Compound & Space group & Functional & Heat capacity per unit mass at constant volume and 298 K [kJ/(kg K)] \\
\hline
MgSb2Se4 & C2/m & r2SCAN+rVV10 & 0.287 \\
SrSnS$_2$ & P2$_1$/c & r2SCAN+rVV10 & 0.348 \\
Pb3O(OH)2I2 & C2/m & r2SCAN & 0.222 \\
BaP$_4$O$_{11}$ & P2$_1$/c & r2SCAN & 0.575 \\